Relaxed structures from a DFT study of these cases:
- an O vacancy with added F near the interface of HfO2 on GaN(0001)
- an O vacancy near the interface of HfO2 on GaN(0001)

They can include metastable forms and reference structures, such as a clean host or a free molecule. Learned potentials proposed many of the starting structures, and made any amorphous part.

A periodic cell (FGa75H4Hf36N75O72, charge +1), relaxed in HSE06:
263
Lattice="11.4785 0 0 -0.4415 11.47 0 0.3635 -0.1144 23.3649" pbc="T T T"
N 6.735 0.469 0.087
N 5.779 3.484 0.117
N 2.572 4.088 0.114
N 10.269 7.907 0.073
N 1.004 10.309 0.079
N 0.623 1.765 0.22
N 8.977 2.663 0.174
N 11 4.769 0.192
N 4.855 6.471 0.205
N 6.996 8.684 0.213
N 4.148 9.404 0.192
N 8.012 5.688 0.302
N 1.829 7.079 0.26
N 9.358 11.006 0.277
N 3.677 1.069 0.367
Ga 0.539 8.488 0.721
Ga 8.834 9.136 0.655
Ga 8.498 0.903 0.813
Ga 7.555 3.851 0.827
Ga 4.377 4.656 0.766
Ga 9.839 6.154 0.828
Ga 5.834 10.121 0.833
Ga 2.807 10.677 0.761
Ga 0.137 0.048 0.908
Ga 5.413 1.71 0.853
Ga 10.748 2.998 0.905
Ga 1.243 5.306 0.891
Ga 2.284 2.302 0.956
Ga 6.64 6.919 0.972
Ga 3.549 7.707 0.96
N 0.501 8.476 2.715
N 8.88 9.217 2.686
N 0.069 0.033 2.829
N 8.465 0.832 2.765
N 5.382 1.617 2.795
N 7.568 3.887 2.788
N 4.434 4.652 2.756
N 1.348 5.386 2.827
N 9.772 6.174 2.789
N 5.813 10.05 2.79
N 2.724 10.748 2.75
N 2.28 2.342 2.874
N 10.671 3.08 2.854
N 6.661 6.932 2.871
N 3.567 7.71 2.87
Ga 6.706 0.344 3.425
Ga 3.619 1.052 3.414
Ga 8.89 2.604 3.432
Ga 5.788 3.407 3.41
Ga 2.696 4.139 3.447
Ga 11.067 4.881 3.45
Ga 8.015 5.664 3.441
Ga 4.883 6.416 3.444
Ga 1.78 7.19 3.415
Ga 10.207 7.977 3.368
Ga 7.132 8.752 3.394
Ga 4.05 9.508 3.42
Ga 0.968 10.229 3.409
Ga 9.319 10.984 3.386
Ga 0.505 1.815 3.474
N 10.194 7.973 5.341
N 6.689 0.322 5.372
N 3.595 1.064 5.367
N 0.484 1.832 5.415
N 8.877 2.605 5.395
N 5.79 3.387 5.366
N 2.69 4.139 5.394
N 11.068 4.895 5.404
N 7.994 5.673 5.392
N 4.892 6.435 5.385
N 1.79 7.192 5.373
N 7.117 8.74 5.357
N 4.033 9.493 5.372
N 0.939 10.242 5.371
N 9.313 11.009 5.352
Ga 11.516 0.036 5.994
Ga 8.447 0.814 6.014
Ga 5.361 1.59 5.977
Ga 2.263 2.337 5.983
Ga 10.638 3.113 6.032
Ga 7.557 3.887 6.007
Ga 4.461 4.653 5.992
Ga 1.357 5.412 6.009
Ga 9.76 6.198 6
Ga 6.66 6.965 5.989
Ga 3.56 7.713 5.987
Ga 0.47 8.464 6.002
Ga 8.875 9.237 6.01
Ga 5.795 10.008 5.998
Ga 2.705 10.754 5.999
N 5.359 1.583 7.922
N 2.252 2.334 7.932
N 4.455 4.655 7.93
N 6.641 6.98 7.947
N 3.546 7.711 7.946
N 11.502 0.046 7.951
N 8.436 0.815 7.979
N 10.634 3.116 8.012
N 7.557 3.895 7.973
N 1.348 5.404 7.972
N 9.751 6.202 7.956
N 0.457 8.457 7.961
N 8.865 9.249 7.973
N 5.777 10.011 7.952
N 2.693 10.753 7.953
Ga 3.598 1.075 8.534
Ga 5.767 3.368 8.528
Ga 2.696 4.119 8.522
Ga 7.976 5.72 8.548
Ga 0.913 10.245 8.547
Ga 6.664 0.31 8.597
Ga 0.498 1.812 8.566
Ga 8.855 2.59 8.593
Ga 11.049 4.93 8.596
Ga 4.874 6.445 8.559
Ga 1.789 7.195 8.58
Ga 10.167 7.976 8.633
Ga 7.098 8.76 8.616
Ga 4.025 9.479 8.585
Ga 9.313 11.016 8.644
N 3.613 1.08 10.474
N 0.506 1.809 10.547
N 5.763 3.373 10.463
N 2.711 4.089 10.463
N 7.948 5.762 10.487
N 4.834 6.443 10.513
N 0.911 10.239 10.484
N 6.661 0.322 10.553
N 8.843 2.6 10.613
N 11.029 4.926 10.598
N 1.758 7.162 10.557
N 10.149 7.982 10.596
N 7.08 8.796 10.569
N 4.016 9.47 10.552
N 9.319 11.041 10.619
Ga 10.646 3.105 10.998
Ga 7.509 3.973 10.962
Ga 2.681 10.767 11.029
Ga 2.295 2.318 11.077
Ga 4.459 4.644 11.079
Ga 1.383 5.326 11.057
Ga 6.597 7.024 11.114
Ga 0.443 8.487 11.115
Ga 11.547 0.008 11.217
Ga 8.4 0.782 11.236
Ga 5.356 1.611 11.158
Ga 3.514 7.705 11.178
Ga 9.668 6.223 11.276
Ga 8.836 9.255 11.332
Ga 5.751 10.046 11.252
O 7.329 4.207 12.786
O 2.578 10.976 12.832
F 10.888 2.89 12.886
O 1.742 5.122 12.895
O 6.19 7.132 12.926
H 8.762 9.368 12.893
O 5.392 1.631 13.009
O 2.397 2.344 12.995
O 4.513 4.558 12.971
O 0.609 8.527 12.991
O 0.335 -0.042 13.077
O 9.4 6.286 13.088
O 3.267 7.802 13.066
O 5.614 10.157 13.136
O 8.168 0.789 13.162
Hf 1.434 6.894 13.887
Hf 7.658 2.645 13.99
Hf 6.167 5.417 14.043
Hf 4.017 0.697 14.145
Hf 0.579 1.657 14.122
Hf 3.009 3.936 14.115
Hf 4.932 8.437 14.184
Hf 1.346 10.029 14.311
Hf 7.043 11.017 14.735
O 9.094 3.75 14.854
O 11.438 5.816 14.913
O 4.781 6.504 14.896
O 6.81 8.948 14.949
O 2.035 0.595 15.047
Hf 9.404 5.935 14.987
O 3.356 10.195 15.008
O 6.223 3.53 15.075
O 1.408 3.162 15.321
O 2.499 5.637 15.279
O 10.567 1.548 15.423
O 1.507 8.125 15.445
O 5.605 0.364 15.501
O 3.916 2.421 15.495
O 7.412 6.054 15.526
O 7.783 1.487 15.717
O -0.047 10.042 15.746
O 8.666 10.522 15.849
O 9.643 7.718 16.147
O 4.417 8.436 16.276
Hf 0.865 4.828 16.46
Hf 3.723 6.637 16.639
Hf 7.885 8.688 16.624
Hf 10.768 -0.033 16.726
Hf 5.869 2.149 16.717
Hf 9.283 2.844 16.745
Hf 4.319 10.397 16.907
O 9.245 5.011 17.044
O 5.055 5.246 17.134
Hf 0.076 8.403 17.109
O 6.369 10.133 17.083
Hf 2.524 2.102 17.166
O 2.542 4.312 17.427
O 0.833 1.111 17.54
O 7.398 3.234 17.495
O 11.191 3.59 17.519
Hf 7.121 5.302 17.611
O 0.307 6.342 17.63
O 3.502 0.379 17.72
O 7.062 7.352 17.93
O 9.789 1.266 18.024
O 1.794 8.782 17.996
O 4.398 2.668 18.206
O 10.659 9.982 18.154
O 6.002 0.69 18.252
O 3.442 6.625 18.681
O 8.245 9.452 18.667
Hf 10.261 5.429 18.843
O 4.486 9.654 18.79
Hf 3.983 4.621 18.907
Hf 6.45 10.429 19.149
Hf 11.446 2.139 19.18
O 10.173 7.479 19.242
O 1.975 2.639 19.293
O 5.978 4.719 19.302
O 8.314 5.619 19.252
Hf 2.907 8.601 19.576
Hf 4.375 0.925 19.682
O 10.023 3.567 19.663
Hf 7.988 7.546 19.821
Hf 9.72 10.317 19.927
O 11.442 0.438 20.312
O 8.413 0.041 20.38
O 6.471 8.827 20.442
O 2.577 10.479 20.353
O 5.594 2.337 20.737
O 5.358 11.364 20.714
O 1.621 4.952 20.786
O 1.48 7.578 20.827
O 4.104 4.622 21.012
O 11.384 9.642 20.993
O 10.235 5.73 21.108
O 4.054 7.647 21.088
O 9.109 8.724 21.121
O 2.949 1.351 21.236
Hf 6.22 4.311 21.224
O 11.6 2.749 21.287
O 7.965 3.228 21.313
O 6.896 6.404 21.325
Hf 10.932 7.668 21.261
Hf 7.162 1.209 21.457
Hf 2.033 3.166 21.524
Hf 1.144 11.156 21.462
Hf 9.974 3.819 21.71
Hf 2.771 6.251 21.709
Hf 5.77 7.988 22.091
H 9.755 10.973 22.631
H 3.967 1.052 22.718
H 8.242 5.797 22.678

A periodic cell (Ga75H4Hf36N75O73), relaxed in r2SCAN:
263
Lattice="11.4785 0 0 -0.4415 11.47 0 0.3635 -0.1144 23.3649" pbc="T T T"
N 6.71 0.446 0.078
N 8.979 2.624 0.141
N 5.772 3.43 0.098
N 2.559 4.034 0.101
N 10.242 7.887 0.079
N 0.99 10.264 0.104
N 0.577 1.665 0.217
N 10.985 4.738 0.192
N 4.844 6.437 0.186
N 1.805 7.048 0.217
N 6.973 8.668 0.221
N 4.127 9.377 0.195
N 8.001 5.662 0.289
N 9.329 10.959 0.289
N 3.662 1.02 0.38
Ga 4.369 4.615 0.734
Ga 0.521 8.452 0.725
Ga 8.805 9.105 0.67
Ga 8.478 0.869 0.791
Ga 7.55 3.812 0.795
Ga 9.828 6.13 0.826
Ga 5.816 10.11 0.838
Ga 2.785 10.636 0.779
Ga 5.393 1.671 0.862
Ga 2.239 2.243 0.922
Ga 10.747 2.942 0.887
Ga 1.237 5.273 0.858
Ga 3.531 7.66 0.942
Ga -0.34 11.447 0.936
Ga 6.615 6.89 0.953
N 4.417 4.615 2.735
N 0.482 8.434 2.716
N 8.857 9.178 2.694
N 8.444 0.795 2.752
N 5.36 1.582 2.799
N 2.254 2.304 2.849
N 10.656 3.042 2.836
N 7.554 3.852 2.764
N 1.335 5.352 2.8
N 9.755 6.14 2.783
N 5.79 10.017 2.792
N 2.701 10.71 2.763
N 6.641 6.896 2.857
N 3.545 7.672 2.855
N 11.08 11.454 2.851
Ga 6.686 0.312 3.425
Ga 3.593 1.021 3.411
Ga 8.873 2.568 3.417
Ga 5.772 3.376 3.396
Ga 2.677 4.1 3.429
Ga 11.054 4.843 3.434
Ga 7.997 5.628 3.429
Ga 4.863 6.377 3.432
Ga 1.762 7.148 3.416
Ga 10.187 7.94 3.376
Ga 7.108 8.713 3.395
Ga 4.029 9.469 3.42
Ga 0.947 10.185 3.421
Ga 9.291 10.946 3.394
Ga 0.484 1.775 3.467
N 10.175 7.936 5.346
N 6.663 0.286 5.367
N 3.567 1.034 5.363
N 0.461 1.796 5.404
N 8.856 2.568 5.377
N 5.767 3.356 5.351
N 2.665 4.108 5.38
N 11.051 4.862 5.386
N 7.976 5.64 5.379
N 4.872 6.402 5.375
N 1.769 7.156 5.373
N 7.095 8.703 5.357
N 4.01 9.456 5.37
N 0.914 10.206 5.377
N 9.29 10.971 5.353
Ga 11.492 0.007 6.001
Ga 8.425 0.777 6.008
Ga 5.337 1.559 5.971
Ga 2.233 2.309 5.984
Ga 10.618 3.081 6.024
Ga 7.536 3.853 5.993
Ga 4.437 4.62 5.986
Ga 1.331 5.376 6.016
Ga 9.744 6.157 6.003
Ga 6.641 6.925 5.991
Ga 3.54 7.677 5.992
Ga 0.449 8.43 6.014
Ga 8.854 9.2 6.017
Ga 5.772 9.972 6
Ga 2.681 10.72 5.997
N 5.332 1.552 7.914
N 2.213 2.315 7.927
N 7.534 3.859 7.945
N 4.431 4.627 7.924
N 6.625 6.94 7.949
N 3.525 7.681 7.949
N 2.665 10.72 7.944
N 11.477 0.026 7.955
N 8.413 0.768 7.958
N 10.61 3.087 7.987
N 1.316 5.377 7.98
N 9.736 6.161 7.958
N 0.435 8.432 7.97
N 8.847 9.211 7.977
N 5.751 9.973 7.95
Ga 3.558 1.049 8.518
Ga 5.751 3.34 8.521
Ga 2.67 4.096 8.529
Ga 7.963 5.67 8.549
Ga 6.642 0.277 8.589
Ga 0.457 1.797 8.595
Ga 8.837 2.548 8.571
Ga 11.02 4.877 8.632
Ga 4.854 6.415 8.564
Ga 1.766 7.168 8.592
Ga 10.147 7.934 8.646
Ga 7.079 8.726 8.619
Ga 3.996 9.456 8.593
Ga 0.885 10.228 8.562
Ga 9.292 10.983 8.653
N 3.557 1.061 10.438
N 6.633 0.285 10.541
N 8.804 2.532 10.525
N 5.747 3.348 10.454
N 2.689 4.085 10.467
N 7.946 5.693 10.487
N 4.824 6.421 10.52
N 0.878 10.235 10.496
N 0.462 1.803 10.568
N 10.997 4.87 10.635
N 1.742 7.153 10.567
N 10.133 7.939 10.605
N 7.063 8.758 10.569
N 3.983 9.46 10.557
N 9.297 11.001 10.625
Ga 7.511 3.888 10.963
Ga 5.308 1.576 11.112
Ga 2.256 2.307 11.07
Ga 10.559 3.048 11.149
Ga 4.448 4.615 11.079
Ga 1.347 5.316 11.068
Ga 6.614 6.964 11.082
Ga 0.42 8.482 11.119
Ga 2.65 10.764 11.056
Ga 8.372 0.75 11.225
Ga 3.504 7.691 11.187
Ga 11.513 0.008 11.253
Ga 9.654 6.178 11.308
Ga 8.821 9.217 11.348
Ga 5.727 10.019 11.25
O 7.569 4.006 12.799
O 5.164 1.514 12.902
O 1.741 5.207 12.897
O 6.37 6.968 12.914
H 8.791 9.3 12.897
O 2.516 11.007 12.851
O 2.275 2.43 12.972
O 10.353 2.659 12.957
O 4.573 4.477 12.959
O 0.629 8.593 12.984
O 0.292 0.005 13.122
O 9.388 6.287 13.124
O 3.371 7.787 13.085
O 5.644 10.052 13.132
O 8.176 0.712 13.168
Hf 1.5 7.011 13.9
Hf 8.394 2.621 14
Hf 6.305 5.165 14.047
Hf 0.426 1.817 14.054
Hf 2.973 4.008 14.075
Hf 5.213 8.239 14.079
Hf 3.923 0.764 14.173
Hf 1.264 10.154 14.333
O 4.908 6.338 14.839
Hf 7.031 11.059 14.782
O 0.004 5.956 14.928
O 6.977 8.942 14.932
O 6.497 3.394 14.986
Hf 9.446 6.048 15.043
O 1.918 0.761 15.077
O 9.384 3.928 15.115
O 3.15 10.372 15.15
O 1.346 3.283 15.274
O 2.531 5.721 15.293
O 3.941 2.55 15.414
O 5.613 0.41 15.46
O 10.518 1.645 15.493
O 7.449 5.971 15.547
O 1.466 8.224 15.456
O 7.931 1.524 15.751
O -0.101 10.106 15.787
O 8.694 10.614 15.912
O 4.493 8.457 16.076
O 9.672 7.806 16.194
Hf 0.872 4.929 16.465
Hf 5.966 2.231 16.598
Hf 3.867 6.641 16.56
Hf 7.951 8.802 16.673
Hf 10.8 0.06 16.763
Hf 4.292 10.418 16.837
Hf 2.565 2.152 17.047
Hf 9.337 2.942 16.96
O 6.359 10.19 17.024
O 5.109 5.215 17.111
Hf 0.104 8.483 17.122
O 9.264 5.141 17.198
O 2.536 4.316 17.396
O 0.877 1.205 17.568
O 7.426 3.299 17.57
O 11.266 3.687 17.614
O 3.546 0.458 17.665
Hf 7.141 5.366 17.68
O 0.318 6.435 17.677
O 7.091 7.422 17.939
O 1.825 8.936 17.965
O 4.495 2.781 18.087
O 6.046 0.774 18.227
O 9.874 1.316 18.158
O 10.666 10.059 18.211
O 3.474 6.687 18.584
O 8.222 9.57 18.7
O 4.498 9.661 18.73
Hf 3.89 4.675 18.922
Hf 10.303 5.5 18.924
Hf 6.404 10.529 19.131
Hf 11.577 2.212 19.221
O 2.272 2.556 19.278
O 5.911 4.899 19.335
O 10.131 7.543 19.294
O 8.317 5.673 19.384
Hf 2.918 8.67 19.533
Hf 4.388 1.166 19.557
O 10.044 3.561 19.684
Hf 7.966 7.636 19.84
Hf 9.703 10.447 19.957
O 8.385 0.14 20.415
O 11.469 0.551 20.379
O 1.883 4.958 20.389
O 2.518 10.426 20.417
O 6.432 8.925 20.469
O 5.62 2.479 20.642
O 5.742 0.022 20.669
O 1.426 7.59 20.77
O 4.131 4.62 21.1
O 10.36 5.743 21.144
O 4.043 7.653 21.054
O 9.074 8.826 21.143
O 11.34 9.735 21.057
Hf 6.265 4.423 21.204
O 3.017 1.352 21.289
O 0.332 2.944 21.26
O 7.983 3.313 21.326
Hf 10.896 7.763 21.269
Hf 2.285 3.234 21.427
O 6.91 6.504 21.354
Hf 7.117 1.29 21.463
Hf 1.158 11.211 21.529
Hf 2.735 6.314 21.624
Hf 10.043 3.831 21.719
Hf 5.753 8.042 22.092
H 9.752 10.897 22.64
H 3.975 0.982 22.723
H 8.256 5.784 22.663

A periodic cell (FGa75H4Hf36N75O73, net moment 1 μB), relaxed in r2SCAN:
264
Lattice="11.4785 0 0 -0.4415 11.47 0 0.3635 -0.1144 23.3649" pbc="T T T"
N 6.694 0.414 0.076
N 8.928 2.579 0.061
N 5.783 3.335 0.066
N 2.552 3.948 0.098
N 10.952 4.692 0.131
N 4.857 6.349 0.121
N 1.784 6.994 0.12
N 10.213 7.854 0.084
N 0.95 10.236 0.114
N 0.526 1.556 0.187
N 6.951 8.604 0.196
N 7.99 5.617 0.288
N 9.28 10.898 0.331
N 3.637 0.961 0.376
N 4.075 9.342 0.37
Ga 4.365 4.529 0.695
Ga 0.513 8.406 0.686
Ga 8.784 9.043 0.714
Ga 8.462 0.836 0.774
Ga 10.701 2.89 0.811
Ga 7.542 3.771 0.775
Ga 1.231 5.234 0.772
Ga 9.813 6.087 0.809
Ga 5.879 10.092 0.774
Ga 2.682 10.636 0.84
Ga 5.365 1.606 0.874
Ga 2.205 2.187 0.882
Ga 6.595 6.832 0.934
Ga 3.491 7.503 0.868
Ga -0.391 11.359 0.99
N 8.438 0.745 2.744
N 4.423 4.55 2.704
N 1.335 5.298 2.743
N 0.484 8.377 2.698
N 8.847 9.115 2.715
N 5.778 9.956 2.742
N 5.349 1.525 2.803
N 2.238 2.242 2.821
N 10.651 2.984 2.782
N 7.556 3.795 2.75
N 9.759 6.082 2.77
N 6.637 6.834 2.842
N 3.549 7.603 2.797
N 2.687 10.659 2.793
N 11.069 11.395 2.886
Ga 6.68 0.256 3.41
Ga 3.581 0.979 3.417
Ga 8.878 2.517 3.408
Ga 5.778 3.321 3.389
Ga 2.674 4.043 3.39
Ga 11.063 4.783 3.402
Ga 8.001 5.571 3.417
Ga 4.864 6.31 3.415
Ga 1.762 7.085 3.388
Ga 10.195 7.875 3.373
Ga 7.095 8.643 3.39
Ga 4.023 9.397 3.4
Ga 0.935 10.117 3.438
Ga 9.274 10.892 3.407
Ga 0.476 1.731 3.458
N 5.791 3.297 5.343
N 10.198 7.873 5.346
N 7.108 8.638 5.349
N 6.683 0.22 5.353
N 3.585 0.979 5.36
N 0.481 1.747 5.398
N 8.883 2.513 5.37
N 2.69 4.052 5.352
N 11.076 4.804 5.367
N 7.997 5.582 5.37
N 4.891 6.34 5.362
N 1.795 7.099 5.352
N 4.029 9.39 5.351
N 0.933 10.144 5.385
N 9.305 10.912 5.36
Ga 8.445 0.724 6.006
Ga 5.359 1.5 5.963
Ga 2.258 2.259 5.98
Ga 10.645 3.03 6.028
Ga 7.561 3.794 5.989
Ga 4.46 4.558 5.984
Ga 1.362 5.318 6.001
Ga 9.765 6.092 6.004
Ga 6.662 6.858 5.995
Ga 3.563 7.613 5.992
Ga 0.475 8.365 6.017
Ga 8.872 9.136 6.013
Ga 5.791 9.907 5.995
Ga 2.705 10.662 5.994
Ga 11.073 11.424 5.996
N 11.527 -0.026 7.946
N 5.379 1.486 7.902
N 2.273 2.261 7.922
N 7.579 3.792 7.94
N 4.482 4.562 7.927
N 5.794 9.905 7.941
N 2.709 10.668 7.939
N 8.458 0.715 7.959
N 10.665 3.039 7.999
N 1.374 5.326 7.967
N 9.77 6.095 7.968
N 6.668 6.868 7.957
N 3.57 7.619 7.953
N 0.478 8.373 7.973
N 8.884 9.147 7.97
Ga 3.615 0.993 8.533
Ga 5.803 3.266 8.53
Ga 2.72 4.041 8.54
Ga 6.684 0.209 8.582
Ga 0.527 1.741 8.59
Ga 8.886 2.497 8.575
Ga 11.089 4.841 8.633
Ga 7.996 5.588 8.579
Ga 4.898 6.348 8.586
Ga 1.812 7.113 8.608
Ga 10.188 7.875 8.643
Ga 7.119 8.656 8.626
Ga 4.036 9.401 8.591
Ga 0.933 10.175 8.563
Ga 9.345 10.919 8.636
N 6.701 0.2 10.525
N 3.65 1.004 10.455
N 8.897 2.48 10.543
N 5.821 3.25 10.456
N 2.763 4.032 10.474
N 7.983 5.585 10.53
N 4.032 9.414 10.544
N 0.936 10.194 10.497
N 0.569 1.758 10.559
N 11.108 4.855 10.643
N 4.88 6.353 10.551
N 1.8 7.115 10.59
N 10.186 7.88 10.6
N 7.117 8.68 10.577
N 9.379 10.93 10.599
Ga 7.557 3.779 11.05
Ga 2.374 2.261 11.12
Ga 10.679 3.024 11.061
Ga 4.526 4.525 11.106
Ga 1.472 5.276 11.138
Ga 6.67 6.896 11.129
Ga 0.467 8.446 11.124
Ga 2.708 10.715 11.08
Ga 8.445 0.669 11.162
Ga 5.4 1.488 11.164
Ga 3.571 7.655 11.191
Ga 11.58 -0.023 11.257
Ga 9.709 6.12 11.295
Ga 8.878 9.157 11.345
Ga 5.772 9.94 11.262
O 10.623 2.798 12.907
O 7.558 3.686 12.924
O 4.82 4.226 12.924
O 2.097 5.274 12.936
H 8.855 9.245 12.893
O 2.515 11.035 12.859
O 5.397 1.275 12.969
O 2.53 2.385 13.009
O 6.431 6.92 12.968
O 0.638 8.63 12.994
O 0.346 0.093 13.123
O 8.324 0.621 13.076
O 9.288 6.249 13.072
O 3.415 7.883 13.072
O 5.649 9.939 13.123
Hf 8.852 2.471 13.907
Hf 1.568 7.055 13.89
Hf 0.719 1.95 13.978
Hf 6.461 5.118 14.039
Hf 3.923 0.846 14.164
Hf 5.162 8.06 14.189
Hf 3.382 4.363 14.336
Hf 1.246 10.203 14.334
O 4.743 6.059 14.6
Hf 6.861 11.126 14.598
O 0.009 5.98 14.679
Hf 9.484 6.185 15.006
O 6.844 9.038 14.981
O 9.115 4.088 15.059
O 1.879 0.825 15.159
O 1.539 3.438 15.184
O 3.097 10.477 15.159
O 10.498 1.83 15.35
O 2.474 5.93 15.417
O 5.561 0.421 15.542
O 7.741 1.728 15.481
O 3.988 2.552 15.452
O 7.491 6.218 15.484
O 1.504 8.304 15.461
O 6.017 4.11 15.744
O -0.115 10.165 15.813
O 8.573 10.813 15.82
O 4.307 8.403 16.102
O 9.729 7.952 16.215
Hf 0.743 4.964 16.339
Hf 7.929 8.99 16.626
Hf 10.777 0.201 16.663
Hf 6.027 2.25 16.677
Hf 9.443 3.157 16.912
O 10.058 5.276 16.92
Hf 4.191 10.397 16.858
Hf 2.524 2.256 17.035
Hf 2.985 7.163 17.014
O 6.226 10.247 17.13
Hf 0.042 8.594 17.201
Hf 6.693 5.472 17.332
O 4.683 5.917 17.322
O 2.463 4.405 17.402
O 0.855 6.647 17.427
O 7.593 3.512 17.53
O 11.503 3.484 17.496
O 0.912 1.122 17.591
O 3.601 0.575 17.687
O 6.992 7.514 17.653
O 2.116 8.972 17.853
O 9.837 1.441 18.03
O 4.45 2.897 18.076
O 10.531 10.188 18.175
O 6.158 1.039 18.382
O 8.087 9.602 18.673
Hf 3.894 4.792 18.801
Hf 10.34 5.722 18.909
O 8.409 5.934 18.885
O 4.444 9.904 18.884
O 3.07 6.791 19.139
O 10.735 7.684 19.077
Hf 11.564 2.246 19.164
O 5.953 4.821 19.21
Hf 6.347 10.7 19.184
O 2.221 2.682 19.314
Hf 4.296 1.272 19.601
O 10.124 3.739 19.558
Hf 7.587 7.67 19.611
F 5.545 7.344 19.743
Hf 2.872 8.996 19.745
Hf 9.577 10.483 19.943
O 11.369 0.562 20.282
O 2.22 10.74 20.323
O 8.352 0.264 20.429
O 5.511 2.587 20.703
O 1.378 5.128 20.742
O 6.541 9.269 20.735
O 5.652 0.166 20.75
O 9.023 8.625 20.799
O 3.941 4.784 20.949
O 1.332 7.962 20.862
Hf 6.205 4.463 21.121
O 10.152 5.871 21.077
O 7.96 3.433 21.237
O 0.241 2.845 21.256
O 7.045 6.43 21.335
Hf 10.816 7.85 21.26
O 11.03 9.906 21.328
O 2.935 1.481 21.366
Hf 2.185 3.372 21.413
Hf 2.615 6.499 21.374
O 3.874 8.181 21.412
Hf 7.06 1.404 21.508
Hf 1.37 -0.022 21.615
Hf 10.025 3.911 21.625
Hf 5.816 7.945 21.953
H 3.945 0.931 22.719
H 8.239 5.744 22.661
H 9.773 10.777 22.686
